Crystal	Space group	Case	Functional	Remark	Result
Ca2Pt3PdSi4	No. 21	neutral Pd-on-Pt antisite defect (PdPt) (4-fold site), 30 atoms per supercell	HSE06 hybrid DFT	-	DOS near EF (about ±0.4 eV) 0.336 states/eV per atom
La2FeAlO6	No. 87	(100) facet, thickness t = 8.1 Å	HSE06 hybrid DFT	not the ground state	magnetization M 0.50 μB per atom
Cu4MnTe4	I-42m	-	PBEsol+SOC	-	DOS near EF (about ±0.2 eV) 0.392 states/eV per atom; largest on-site spin moment 3.443 μB; largest absolute orbital contribution to an atom's magnetic moment 0.060 μB
Cd2Ge2PAs3	C2	-	rSCAN	-	ΔEf -0.15 eV/atom
Cr3HfTi2N6	No. 156	neutral missing N atom (VN) (site 4 of 6), 48-atom supercell, elemental reference states	BEEF-vdW	doubtful: it includes the strain energy of another functional's geometry	defect formation energy 1.91 eV
TlYbS2	No. 166	neutral missing S atom (VS), 28 atoms per supercell	HSE06 hybrid DFT	-	DOS near EF (about ±0.4 eV) 0.222 states/eV per atom
Ba2AuN	No. 166	(11-20) facet, thickness t = 18.0 Å	DFT (PBEsol)	-	ionisation energy 2.57 eV
Ga2GeSe	No. 122	-	DFT (PBEsol)	-	C33 89.72 GPa; C44 39.88 GPa; maximum zone-centre vibrational frequency of the computational cell 293.1 cm^-1; VRH Poisson's ratio 0.273; vL (polycrystal) 4.460 km s⁻¹; transverse acoustic velocity vT in polycrystalline form 2.491 km s⁻¹
MnReFe4Al6	No. 12	-	PET-OMat-S (machine-learned potential)	-	average volume per atom 12.6 Å3/atom
MoRuCoAl9	No. 146	Au substituting for Co (AuCo), 1 out of 4	r2SCAN meta-GGA	doubtful: the cells may differ in a second way, such as a distortion that only some of them made, so their differences needn't come from the stated change	ΔV/V (per-atom volumes) 1.526 %
Cd3SeTe2	Cm	Sb substituting for Te (site 3 of 4), 1 in 12	PET-MAD-S 1.6 (machine-learned potential)	-	energy of substitution 1.44 eV
V2Pd9Bi	No. 123	neutral missing Pd atom (Va_Pd) (site 1 of 4), 24 atoms per supercell	PBEsol+DMFT	-	maximum dynamically screened moment of a d shell in the paramagnetic state 1.992 μB; largest instantaneous d-shell magnetic moment 2.579 μB